crystal  symmetry  case  functional  remark  result
ZrI⁻ formation by electron attachment to gas-phase ZrI2 with loss of a neutral iodine atom  -  -  r²SCAN-D4//ωB97X-D3(BJ)  not checked against measurements  thermochemical threshold energy at 0 K 2.81 eV
InGaZnO4  P2/m  Li on Zn's site next to a vacancy of O, Ga and Zn ordered in rows, charge +1, on the O site with 1 Zn at 1.98 Å and 3 In at 2.15 to 2.17 Å, atom: O with 1 Ga at 1.89 Å, 1 Li at 1.91 Å, 1 Zn at 1.99 Å and 1 In at 2.37 Å, 1.9 Å from the defect  r²SCAN ΔSCF  such values missed their lab check  core-level O 1s binding-energy shift (relative to the same site in the perfect crystal) -0.22 eV; core-level O 1s binding-energy shift (relative to the mean over O's sites in the perfect crystal) -0.15 eV; initial-state part of the O 1s shift (relative to the same site in the perfect crystal) -0.06 eV; final-state (screening) part of the O 1s shift (relative to the same site in the perfect crystal) -0.16 eV
gaseous NiHCl  -  name: chlorohydridonickel  ωB97X-D3(BJ)  -  Hirshfeld charge on the Ni atom 0.42 e; Hirshfeld charge on the H atom -0.12 e; Hirshfeld charge on the Cl atom -0.29 e; Hirshfeld spin population on the Ni atom 1.82; Hirshfeld spin population on the H atom 0.07; Hirshfeld spin population on the Cl atom 0.10
threefold-coordinated Ga with a dangling bond, bonded to two Sb and one O, near the interface of Al2O3 on the Ga-terminated GaSb(001) surface  -  0.2 Å into the GaSb from interface 1, the upper cation-terminated (001) face of GaSb against Al2O3, total charge 0, reaction: Ga• + H2 → Ga-H + H  RPBE  one path at one site in one model; the released atom ends up bonded, not free; the products have a lower arrangement; not checked against measurements  reverse barrier 0.50 eV; reaction energy (final less initial state) 0.76 eV
Si0.5Ge0.5(100)-(2×1), with one Cl on each dimer atom, after adsorbing 3.3 O per nm²  -  1.23 nm² cell  r²SCAN+rVV10  a rebuilt layer, which a real surface needn't reach; one random arrangement of the alloy  mean Bader charge (added O bonded to 2 Si) -1.68 e; mean O-Si bond length (added O bonded to 2 Si) 1.632 Å
the reaction SiHN(C(CH3)(NCH3))(CH3)* → Me-amd* + SiH* on Si-terminated IrSi(011) (axes b < a < c)  -  Me-amd: N,N'-dimethylacetamidinate  harmonic transition-state theory on optB88-vdW//rev-vdW-DF2  the same calculation in rev-vdW-DF2 missed its lab check on barriers; the saddle has no imaginary mode on a rigid slab  log10 of the forward rate constant in s⁻¹ (200 °C) 3.2; log10 of the forward rate constant in s⁻¹ (300 °C) 4.8; log10 of the forward rate constant in s⁻¹ (400 °C) 5.9; log10 of the backward rate constant in s⁻¹ (300 °C, per site at unit coverages) 8.3
cubic BAs  F-43m, no. 216  Mo_B, charge -1  HSE06  from a small supercell, whose images affect the defect strongly  distance from Mo to As (the 4 nearest As) 2.31 Å; stretching force constant between Mo and As (the 4 nearest As) 17.8 eV/Å²
sublimation Rh2(cod)2Cl2(s) → Rh2(cod)2Cl2(g)  -  molecular crystal, space group P21/c, 4 formula units per primitive cell  r²SCAN+rVV10//rev-vdW-DF2  the same calculation in rev-vdW-DF2 missed its lab check on differences between like compounds  static sublimation energy (no vibrations) 148.0 kJ/mol; sublimation enthalpy at 298 K (estimated as the static energy minus 2RT) 143.1 kJ/mol
splitting of chemisorbed Mo(CH2CHCHCH2) into a molybdenum adatom and adsorbed CH2CHCHCH2 on Mo(110)  -  -  RPBE//rev-vdW-DF2  -  activation barrier from the adsorbed reactant 0.56 eV
PEt3 adsorbed on hydroxylated α-Al2O3(0001), with 15.3 bridging OH per nm²  -  coverage 0.73 per nm², intact  rev-vdW-DF2//r²SCAN+rVV10  not checked against measurements  adsorption energy (negative if bound) -0.70 eV
Si vacancy near the interface of SiO2 on Si(001) under 1.5% biaxial tension  -  2.1 Å into the Si from interface 1, at a site bonded to 4 Si  HSE06  one site in one model; one charge is only metastable; the defect moves or rebonds away from this site; includes a wider rearrangement of the stack; a lower state of another sort isn't counted; this method missed its lab check; includes rebonding  vertical level above valence band of Si (charge -1 to 0) 0.36 eV; relaxation energy after the vertical transition (charge -1 to 0) 0.69 eV; mass-weighted displacement ΔQ between the charge states (0/-1) 13.6 amu^½ Å
a-InZnO (In:Zn = 5:1)  -  Zn atom (bonded to 5 O; 3.78 Å from the defect) at interstitial H (charge +1; as a hydroxyl; nearest metals In at 2.4 Å, Zn at 2.5 Å, In at 2.6 Å, Zn at 2.9 Å and In at 3.2 Å)  r2SCAN  such values missed their lab check; a learned potential made the glass  quadrupole coupling C_Q of ⁶⁷Zn -17.7 MHz; field-gradient asymmetry η 0.14
gas-phase reaction WCl5(OiPr) → WCl4(OiPr) + Cl  -  -  a collision-limit estimate on CCSD(T)//PBE0-D3(BJ)  not checked against measurements  log10 of an upper bound on the high-pressure rate constant in s⁻¹ (200 °C) -6.7; log10 of an upper bound on the high-pressure rate constant in s⁻¹ (300 °C) -2.6; log10 of an upper bound on the high-pressure rate constant in s⁻¹ (400 °C) 0.3
diamond cubic Si  -  N_Si–Ge_Si, charge 0, spin 1/2, about C3v symmetry, nucleus: Ge with 3 Si at 2.37 Å, part of the defect and with the most spin  DD-PBE0 on HSE06 geometries  sensitive to the k-mesh  net spin on the atom (in its Voronoi cell) 0.452 electrons
*RhCl(CO)2 + *O → *RhCl(CO) + *CO2 on Rh(111)  -  -  optB88-vdW//rev-vdW-DF2  the same calculation in rev-vdW-DF2 missed its lab check; the saddle is only one stage's, and another may be higher; a lower path, on which other bonds change too, may exist; DFT didn't follow the whole path  activation barrier from the separately adsorbed reactants 1.60 eV
gas-phase dissociative electron attachment e⁻ + SiMe4 → SiMe3 + CH3⁻  -  -  r²SCAN-D4//ωB97X-D3(BJ)  not checked against measurements  thermochemical threshold energy at 0 K 3.75 eV
HfSiO4  I41/amd  F on O's site next to a vacancy of Si, in its lowest form at each charge  HSE06  not checked against measurements  lowest principal value of the elastic dipole (positive if it expands the crystal) (charge -3, Fermi level at the valence band top) 11.8 eV; middle principal value of the elastic dipole (positive if it expands the crystal) (charge -3, Fermi level at the valence band top) 13.5 eV; highest principal value of the elastic dipole (positive if it expands the crystal) (charge -3, Fermi level at the valence band top) 21.4 eV
Rh_4 on clean NiAl(110)  -  lowest flat-lying form  r²SCAN+rVV10  -  shortest Rh-Rh distance within the cluster 2.52 Å; shortest distance to a surface Al atom 2.41 Å; net Bader charge on the cluster -3.48 e; net Hirshfeld spin moment on the cluster 2.4 μB; adhesion energy against the free cluster frozen in this shape (positive if bound) 11.80 eV
amorphous In-Ga oxide (In:Ga = 1:2)  -  H atom (neighbours In at 1.83 Å (which has 4 O), Ga at 2.08 Å (4 O); nearest O at 2.44 and 2.71 Å) at an O vacancy holding one H (charge +1; as H on metal; the missing O was bonded to 1 In and 3 Ga; nearest metals Ga at 2.1 Å, Ga at 2.1 Å, In at 2.2 Å, Ga at 2.4 Å and Ga at 3.2 Å)  r2SCAN  such values missed their lab check, which had only other elements; a learned potential made the glass  quadrupole coupling C_Q of ²H 0.051 MHz; field-gradient asymmetry η 0.20
ferroelectric Pca2_1 Hf0.5Zr0.5O2(001) film sandwiched between Mo(110) electrodes under short-circuit conditions  -  8 cation planes thick, ordered alloy, bcc Mo strained to fit the film, abrupt single-domain model, polarization counted from cubic fluorite, with 1/6 O added for each outermost cation at its top interface  r²SCAN+rVV10  not checked against measurements; such voltages were far off in lab checks, mostly with the wrong sign  built-in voltage (top electron barrier minus bottom, at zero displacement field) -0.09 V
the reaction CH3N(CH3)CH2CH2NCH3* → CH3N(CH3)CH2CHNCH3* + H* on Ni/Si-terminated NiSi(111)  -  -  rev-vdW-DF2  not checked against measurements  reaction energy (each species adsorbed separately) -0.43 eV
β-Si3N4  -  P_N, charge -1, spin 1/2, on the N site with 3 Si at a mean 1.74 Å, about C1 symmetry, nucleus: Si with 4 N at 1.70 to 1.74 Å, 3.19 Å from the atom with the most spin  DD-PBE0 on HSE06 geometries  this charge is never the stable one; the isotropic part lacks core polarization  isotropic ²⁹Si hyperfine coupling a -121 MHz; axial ²⁹Si hyperfine coupling b (A∥ = a + 2b) -6.95 MHz
Ti(NMe2)4 adsorbed on Ru(0001), with a quarter layer of O in hcp hollows (2×2)  -  coverage 0.99 per nm², intact  r²SCAN+rVV10  not checked against measurements  adsorption energy (negative if bound) -2.59 eV
gaseous Cu(hfac)(PMe3)  -  hfac: hexafluoroacetylacetonato  PBE0-D3(BJ)  -  Cu-O distance (centre to ligand) 1.982 Å; Cu-P distance (centre to ligand) 2.133 Å; intrinsic atomic orbital charge on the central Cu 0.61 e; Bader charge on the central Cu 0.54 e